First-principles data

At the r²SCAN level, KAu<sub>2</sub>PSe<sub>4</sub> [I222, No. 23] (external pressure of 1.5 GPa) shows a volume of 26.5 Å³/atom.